Simulation summary

La3Ir2Cu2Si4 in Immm, orthorhombic by r²SCAN → 44 component of the elastic stiffness tensor in Voigt notation 72.6 GPa, 55 component of the elastic stiffness tensor in Voigt notation 70.7 GPa, 66 component of the elastic stiffness tensor in Voigt notation 90.4 GPa
Heusler Co2MnSi in Fm-3m by r²SCAN → ε2^inter(0.5 eV) 29, ε2^inter(0.75 eV) 12, ε2^inter(1 eV) 8.9, ε2^inter(1.25 eV) 8.4, ε2^inter(1.5 eV) 7.0, ε2^inter(2 eV) 9.3
SrMg2In4 in I4/mmm, tetragonal by r²SCAN (remark: metallic, and in good metals electrons carry most of the heat) → Pugh's ratio B/G 3.72, longitudinal sound velocity vL 3.22 km/s, transverse acoustic velocity 1.43 km/s, average elastic wave velocity vm 1.62 km/s, Debye temperature 163 K, minimum lattice thermal conductivity κ_min 0.39 W/(m K)
FeSbTe in Pmn21 by r²SCAN → Fermi-level density of states 0.13 per eV per atom
SrAg2Zn in Cmcm by r²SCAN → Re εr at 633 nm wavelength -15, optical dielectric constant (imaginary part, 633 nm) 13
FeTi3Sb2(PO4)6 in R3 by r²SCAN+U shifted to the HSE06 gap → refractive index for 589 nm light polarised normal to the c axis 1.76, refractive index along the c axis at 589 nm 1.60
TiPt3 in Pmmn, orthorhombic by r²SCAN → electric field gradient Vzz at Ti 1.45 ×10²¹ V/m², (Vxx − Vyy)/Vzz at the Ti site 0.12, magnitude of e²qQ/h at the Ti site 8.66 MHz, highest pure quadrupole resonance frequency of titanium 1.85 MHz
hexagonal rubidium hexafluoromanganate(IV) by r²SCAN+U → energy separation between the spin-up and spin-down valence band maxima 0.22 eV, conduction band edge splitting ΔEc between spin channels 0.66 eV
Sc4HfRu in P4/mmm by r²SCAN → enthalpy of formation -0.21 eV atom⁻¹
NiMn3Cr8S16 in R3m, rhombohedral by r²SCAN → calculated VBM–CBM gap 0.44 eV
silver zirconium phosphate in R-3c, rhombohedral by r²SCAN → electric field gradient Vzz at Ag -3.57 ×10²¹ V/m², (Vxx − Vyy)/Vzz at the Ag site 0.00, electric field gradient Vzz at Zr -0.72 ×10²¹ V/m², (Vxx − Vyy)/Vzz at the Zr site 0.03, magnitude of e²qQ/h at the Zr site 3.07 MHz, highest pure quadrupole resonance frequency of zirconium 0.920 MHz
BaCaPdSi3 in Fmmm by r²SCAN → ε2^inter(0.5 eV) 40, ε2^inter(0.75 eV) 26, ε2^inter(1 eV) 14, ε2^inter(1.25 eV) 11, ε2^inter(1.5 eV) 13, ε2^inter(2 eV) 8.7